Simulation summary

We ran harmonic transition-state theory on rev-vdW-DF2 on the reaction Si2H6* → SiH3SiH2* + H* on Ru(0001) precovered with 11.8 O per nm² (1.02 nm² cell) (remark: this method missed its lab check on clean surfaces' barriers; it may split as it lands) and found that its log10(k1/s⁻¹), forward step, T = 200 °C is 12.0, its log10(k1/s⁻¹), forward step, T = 300 °C is 12.1 and its log10(k1/s⁻¹), forward step, T = 400 °C is 12.1.

We ran one-shot HSE06 on r2SCAN+rVV10 orbitals and geometries on a free-standing (-111) film of 6 cation layers cut from monoclinic (P21/c) HfO2 (2×1 cell, bare, doped with 2 Al for Hf and 1 O vacancy per 87 Å² cell, dopants in the second cation layer) (remark: not checked against measurements) and found that its energy of solution with corundum consumed and monoclinic HfO₂ released is 1.366 eV per Al.

When an adatom of aluminum on the Al-terminated (210) facet of RuAl in the CsCl structure (ideal surface with the energetically preferred termination) is calculated with RPBE (remark: the same calculation in r2SCAN missed its lab check on pure metals' adatoms; uses lower magnetic states in which it wasn't relaxed), the migration energy barrier in the [001] direction is 0.60 eV and the Q∥ (E_f + Em) for diffusion parallel to [001], stoichiometric crystal at 300 °C is 0.96 eV.

We ran ωB97M-V//ωB97X-D3(BJ) on the gas-phase dissociation CH3CF=CH2⁺ → CH2CFCH2 + H⁺ (parent molecule: 2-fluoropropene) (remark: not checked against measurements) and found that its reaction energy for dissociation at 0 K is 7.84 eV.

When the gas-phase reaction ZnH(iBu) → ZnH + iBu is calculated with ωB97M-V//PBE0-D3(BJ) (remark: this method missed its lab check), the BDE_298 is 291.8 kJ/mol, the Gibbs free energy of reaction at 298 K and 1 bar is 242 kJ/mol, the Gibbs free energy of reaction at 500 K and 1 bar is 208 kJ/mol and the Gibbs free energy of reaction at 700 K and 1 bar is 173 kJ/mol.

When a free-standing (101) film of 3 cation layers cut from polar orthorhombic (Pca21) ZrO2 (polar axis c, bare, faces named by its polarization as cut) is calculated with r2SCAN+rVV10 (remark: not checked against measurements; the film left that phase as it relaxed, and what it became depends on the search), the mean cation q_Bader (cation layer 1 from the +P face) is 2.59 e, the mean cation q_Bader (cation layer 2 from the +P face) is 2.64 e and the mean cation q_Bader (cation layer 3 from the +P face) is 2.59 e.

When cation–anion co-doped tetragonal ZrO₂ (P42/nmc) with La on 3.12% of cation sites and F on 1.56% of anion sites (0 GPa, Zr₃₁LaO₆₃F quasirandom supercell, single configuration) is calculated with DFT-LDA (remark: the same calculation in r2SCAN+rVV10 missed its lab check), the energy relative to the polar orthorhombic Pca2_1 phase is 10.2 meV per formula unit.

When SiH3(NMe2) adsorbed on hydroxylated hexagonal La2O3(0001), with 10.0 OH per nm² (undissociated, 0.83 molecules/nm²) is calculated with HSE06-D3//r2SCAN+rVV10 (remark: not checked against measurements; one of several forms of this termination; the surface is metastable, as it has a lower form), the adsorption energy E_ads (negative = exothermic) is -1.19 eV.

We ran B3LYP-D4/C-PCM with no outer waters on the monocation [Mn(C₂H₂N₃)(H₂O)₅]⁺ in water solution (octahedral, sextet, ligand bound by 1 ring N; ligand, in any protonation state: 1,2,4-triazole) and found that its highest ν_harm is 3832 cm^-1.

We ran RPBE on the asymmetric 26.5° grain boundary (7 -12 4)/(-13 -6 2) (Σ19) in fcc Cu (remark: not checked against measurements; may depend on the cell's size) and found that its grain boundary energy per unit area is 0.82 J/m².

When Ni₃Zr₂Si₄ (No. 64) (r²SCAN geometry, a < c < b setting) is calculated with r2SCAN meta-GGA, the a-axis ρ₀λ figure of merit in the constant-mean-free-path approximation is 14.9 ×10⁻¹⁶ Ω m², the resistivity–mean free path product for transport along b, constant-λ approximation is 37.2 ×10⁻¹⁶ Ω m², the ρλ along the c axis at constant λ is 19.6 ×10⁻¹⁶ Ω m² and the ρ×λ figure of merit (constant mean free path, from the isotropic average of the conductivity tensor) is 20.7 ×10⁻¹⁶ Ω m².

We ran HSE06 hybrid DFT on wurtzite AlN doped with Ge (12.5% of cation sites), charge-compensated by cation vacancies (4.17% of cation sites) (0 GPa, Al₄₀Ge₆N₄₈ quasirandom supercell, single configuration) (remark: the same calculation in r2SCAN+rVV10 missed its lab check) and found that its electronic dielectric constant in the basal plane is 4.25 and its ion-clamped dielectric constant parallel to c is 4.41.

We ran DFT (PBEsol) on a 4-atom Ta cluster on a free monolayer of MoS2, with one top S in 16 missing (lowest form found, unreacted with the surface) (remark: the same calculation in r2SCAN+rVV10 missed its lab check; rests on an intact structure that is metastable against reacting with the surface; the flat form isn't level) and found that its E_form per atom (vs. bulk metal) is 2.23 eV and its average energy per atom needed to remove all atoms of the cluster from the surface to vacuum as free atoms is 6.71 eV.

We ran HSE06 hybrid DFT on Hᵢ in cubic yttrium oxide (charge-state-specific ground-state geometry) (remark: not checked against measurements) and found that its formation energy relative to the unstrained crystal at -1.5% hydrostatic volume strain, charge +1, Fermi energy at the valence band edge is 37 meV, its formation energy relative to the unstrained crystal at +1.5% hydrostatic volume strain, charge +1, Fermi energy at the valence band edge is -37 meV, its ΔEf at -2% biaxial strain in the (001) plane, lowest-energy defect orientation, q = +1, EF = E_VBM is -9 meV, its ΔEf at +2% biaxial strain in the (001) plane, lowest-energy defect orientation, q = +1, EF = E_VBM is -38 meV, its formation energy at -1% strain under [110] uniaxial stress relative to the unstrained crystal, charge state +1, energetically most favourable orientation, Fermi level at the valence band maximum is -13 meV and its formation energy at +1% strain under [110] uniaxial stress relative to the unstrained crystal, charge state +1, energetically most favourable orientation, Fermi level at the valence band maximum is -21 meV.

When Mo(CO)6 adsorbed on a full inhibitor layer of (dimethylamino)trimethylsilane (bound by SiMe3(NMe2) → SiC5H14N* + ½ H2; 2.0 per nm²), less one molecule per cell, on bare W(110) surface (slab cell with a surface area of 1.48 nm²) is calculated with transition-state theory on optB88-vdW//r2SCAN+rVV10 (remark: not checked against measurements; with estimated vibrations), the Arrhenius activation energy of molecular desorption at 250 °C is 0.81 eV, the log10 of the rate coefficient for molecular desorption in s⁻¹ at 150 °C is 9.8, the log10 of the rate coefficient for molecular desorption in s⁻¹ at 250 °C is 11.7 and the log10 of the rate coefficient for molecular desorption in s⁻¹ at 350 °C is 12.9.

We ran DFT (PBEsol) on zinc- and tantalum-codoped wurtzite GaN, with 33.3% and 16.7% of cation sites occupied, respectively (zero stress, single Ga₂₄Zn₁₆Ta₈N₄₈ SQS, monodomain state) (remark: not checked against measurements) and found that its C11 is 267 GPa, its C12 is 124 GPa, its C13 is 102 GPa, its C33 is 239 GPa and its C44 is 64 GPa.